Calculated properties

a (110) superlattice of perovskite BaTiO3 and BaZrO3, 3 and 1 cation planes in turn, stress-free, space group Pmm2, pseudocubic axes a ≤ b / PBEsol (remark: not checked against measurements) / lattice parameter along the a axis: 4.000 Å / cell parameter along the b axis: 4.000 Å / unit-cell edge length c: 4.131 Å / cell volume per formula unit: 66.11 Å3 / average inter-octahedral bond angle at the shared anions: 174.3 degrees